| Compound | Space group | Method | Cell volume per atom [Å^3/atom] |
|---|---|---|---|
| monoclinic ordered Sn<sub>0.5</sub>Ge<sub>0.25</sub>Si<sub>0.25</sub> | P2/m, No. 10 | r2SCAN meta-GGA | 29.0 |